Compound & Symmetry & Case & Method & Remark & Surface energy [J/m²] \\
\hline
Cd3MnTe4 & Pmm2 & (122) surface & r2SCAN+rVV10 & - & 0.4 \\
(10-11) Pd4As3Se5 surface & No. 146 & - & r2SCAN meta-GGA & - & 0.4 \\
(001) CdSr2SbP surface & No. 36 & - & r2SCAN+rVV10 & may be polar & 0.8 \\
Ni2Ge & P63/mmc & (21-30) surface, no spin & r2SCAN meta-GGA & - & 1.6 \\
(0001) BiBa3BO3 surface & No. 194 & - & r2SCAN+rVV10 & may be polar & 0.8 \\
(111) Al2W3C surface & No. 213 & - & r2SCAN meta-GGA & - & 2.3 \\
(11-1) W3La2O12 surface & No. 15 & - & r2SCAN meta-GGA & - & 0.5 \\
FeC3O3S & P-1 & (001) surface, no spin & r2SCAN meta-GGA & - & 0.0 \\
Hf3Zr & P63/mmc & (20-21) surface & r2SCAN meta-GGA & - & 1.9 \\
K4ZnBi2 & C2221 & (001) surface & r2SCAN+rVV10 & may be polar & 0.4 \\
Ag2HgGeS4 & I-42m & (101) surface & r2SCAN meta-GGA & - & 0.3 \\
(0001) SnZnLa surface & No. 194 & - & r2SCAN+rVV10 & - & 1.4 \\
(001) Hf3As2 surface & No. 62 & - & r2SCAN meta-GGA & - & 1.6 \\
AgInAl4Te8 & C2 & (111) surface & r2SCAN meta-GGA & - & 0.4 \\
(2-1-16) NbAl2LiO6 surface & No. 146 & - & r2SCAN meta-GGA & - & 1.4 \\
(001) OsHf3 surface & No. 121 & - & r2SCAN meta-GGA & - & 1.9 \\
PrPtIn & P-62m & (11-21) surface & r2SCAN meta-GGA & - & 1.1 \\
(11-20) Ti3FeS6 surface & No. 163 & - & r2SCAN meta-GGA & - & 0.5 \\
(112) In2Zn5Te8 surface & No. 119 & - & r2SCAN+rVV10 & - & 0.4 \\
(100) K3NbO8 surface & No. 121 & - & r2SCAN meta-GGA & may be polar & 0.6 \\
(201) NiAgF5 surface & No. 15 & - & r2SCAN+U & - & 0.4 \\
(221) Nb2TaB2 surface & No. 127 & - & r2SCAN meta-GGA & - & 3.4 \\
TiVGaN & P63mc & (10-10) surface & r2SCAN meta-GGA & - & 1.6 \\
(010) wurtzite-stannite ZnCu2GeS4 surface & - & - & r2SCAN+rVV10 & - & 0.4 \\